Task: estimate the DFT (r2SCAN) result for ScZr (P3m1).
Answer: density of states within about 0.4 eV of the Fermi level 1.279 states/eV per atom

Task: estimate the PBEsol+D3(BJ) result for the (1 0 0) surface plane of Ga2AlP3 (No. 119) (5.8 Å film).
Answer: electron affinity 5.2 eV

Q: What does DFT (r2SCAN) give for a substitutional Au impurity at the Ni site in Co3Ni2Si10 (No. 166) (16.7% Au)?
A: The density of states within about 0.4 eV of the Fermi level is 0.203 states/eV per atom.

Task: estimate the PBE0 result for a 2D sheet of SnBiSbTe4 (No. 160) (2 layers).
Answer: calculated smallest direct gap 1.253 eV